According to r²SCAN + SOC, TiCrPd₆ [No. 123] has a magnetic anisotropy constant of 0.069 MJ/m³ and a magnetic anisotropy energy of 0.051 meV per magnetic atom.

At the DFT (r2SCAN) level, Ca₂AuZnN [No. 11] shows a field gradient Vzz (Au) of 28.9 ×10²¹ V/m², a field gradient's asymmetry (Au) of 0.30, a quadrupole coupling size (Au) of 383 MHz and a highest NQR line (Au) of 194 MHz.

At the DFT (r2SCAN) level, the complex formed by a Sr-on-La substitution and a Mg-on-Al substitution (Sr_La–Mg_Al) in rhombohedral LaAlO₃ [No. 167] (remark: a level of Mg_Al–Sr_La may be missing) shows a binding energy (positive if they attract) (Mg_Al(-1) + Sr_La(-1) → Mg_Al–Sr_La(-2)) of -0.14 eV.

At the r²SCAN + SOC level, electron carriers in PbTe [No. 194] (remark: The undoped crystal's own electrons and holes change the coefficient by 10 μV/K or more up to 10¹⁹ per cm³ at 300 K, up to 10²⁰ at 600 K and up to 10²⁰ at 900 K, and the second set's often at heavier doping and lower temperature too. Those values, of which some even have their sign reversed, hang on the overlap, and on giving electrons and holes the same relaxation time. r2SCAN can close a real gap. HSE06 gives these bands no gap) shows a Seebeck coefficient at 300 K (doping 1e+19 per cm³) of 3 μV/K.

According to DFT (r2SCAN), Ir-193 Mossbauer data on Sr₂IrGe₂ [No. 12] has a quadrupole splitting (Ir) of 2.56 mm/s, a field gradient Vzz (Ir) of 16.6 ×10²¹ V/m² and a field gradient's asymmetry (Ir) of 0.07.

According to r²SCAN+U, NiIr₂F₉ [No. 150] has a field gradient Vzz (Ir) of 17.0 ×10²¹ V/m² and a field gradient's asymmetry (Ir) of 0.00.

At the r²SCAN with HSE06 band edges level, a Si-on-N substitution (Si_N) in Sr₂(CN₂)Cl₂ [No. 12] (defect formation energy minimized over growth conditions) (remark: further charges may be stable) shows a formation energy with Fermi level at valence band top (charge +3) of -0.95 eV and a formation energy with Fermi level at valence band top (charge +2) of 0.99 eV.

At the DFT (r2SCAN) level, Ti₂Fe₂RuIrAl₂ [No. 115] shows a field gradient's asymmetry (Al) of 0.16.

According to r²SCAN + SOC, electrons in La5Pb3P [P63/mcm] (remark: The undoped crystal's own electrons and holes change the coefficient by 10 μV/K or more up to 10²⁰ per cm³ at 300 K, up to 10²¹ at 600 K and up to 10²¹ at 900 K, and the second set's often at heavier doping and lower temperature too. Those values hang on the gap, and on giving electrons and holes the same relaxation time. r2SCAN can close a real gap) has a highest power factor over relaxation time (300 K) of 11 ×10¹⁰ W/(m K² s).

According to DFT (r2SCAN), Ti6O11(OH)2 [C2/m] (at 300 K) has a median lifetime (heat carriers along the worst direction) of 12 ps.

At the DFT (r2SCAN) level, Sr2LaRh [P4/nmm] shows a plasma frequency of 2.13 eV, a rms Fermi velocity of 3.64 ×10⁵ m/s, a resistivity times mean free path of 44.2 ×10⁻¹⁶ Ω m², a lowest plasma frequency of 0.56 eV, a highest plasma frequency of 2.58 eV and a resistivity times mean free path along best axis of 30.3 ×10⁻¹⁶ Ω m².

According to r²SCAN + SOC, NiTeSe2 [R-3m] has a magnetic anisotropy constant of -0.0021 MJ/m³ and a magnetic anisotropy energy of -0.0012 meV per magnetic atom.

According to DFT (r2SCAN), Li₂MnIrO₆ [No. 5] has a Neel temperature of 131 K, a mean field temperature of 326 K, a Curie Weiss temperature of -475 K, a magnon bandwidth of 61 meV and a fastest magnon speed of 19 km/s.

At the r²SCAN shifted to the HSE06 gap level, Ba₄Ir₃NbO₁₂ [No. 166] shows a direct absorption at 589 nm of 26 per μm.

At the r²SCAN + SOC level, La₂Co₃ [No. 64] shows a magnetic anisotropy constant of 0.30 MJ/m³ and a magnetic anisotropy energy of 0.062 meV per magnetic atom.

At the DFT (r2SCAN) level, CaZrTeO6 [P-31c] shows an electron polaron mass of 2.2 m_e.

According to r²SCAN+rVV10 with HSE06 band edges, monolayer SnSb₂Te₄ stacked on monolayer Bi₂Te₂S (remark: unreliable, as it has next to no gap) has an electron barrier from the lower sheet into the upper of 0.531 eV.

At the r²SCAN with HSE06 band edges level, an O interstitial (Oᵢ) in PbTi₂O₆ [No. 12] shows a transition level below conduction band (+1/0) of 0.34 eV.

According to r²SCAN+rVV10, a neutral C vacancy (V_C) in anti-CdCl2-type Y₂C (C-rich regime) has a formation energy of 1.73 eV.

According to DFT (r2SCAN), BaCoRhO₆ [No. 1] has a Neel temperature of 67 K, a mean field temperature of 169 K, a Curie Weiss temperature of 73 K, a magnon bandwidth of 119 meV, a fastest magnon speed of 10 km/s and a slowest magnon speed of 2.2 km/s.

At the r²SCAN + SOC level, Ni₂PtCu [No. 119] shows an orbital moments (spins along c, Pt) of 0.086 μB, an orbital moments (spins along c, Cu) of -0.001 μB, an orbital moments (spins along [110], Pt) of 0.103 μB and an orbital moments (spins along [110], Cu) of -0.005 μB.

At the DFT (r2SCAN) level, Cr2CoPt9 [P4/mmm] shows a field gradient Vzz (Co) of -1.27 ×10²¹ V/m², a quadrupole coupling size (Co) of 12.9 MHz and a highest NQR line (Co) of 2.77 MHz.

According to r²SCAN with HSE06 band edges, a Mg-on-Ga substitution (Mg_Ga) in perovskite YGaO₃ [No. 62] (defect formation energy minimized over growth conditions) has a formation energy with Fermi level in mid gap of -0.40 eV.

According to r²SCAN + SOC, NiPdPtCu [No. 99] has a magnetic anisotropy constant of -2.82 MJ/m³ and a magnetic anisotropy energy of -0.93 meV per magnetic atom.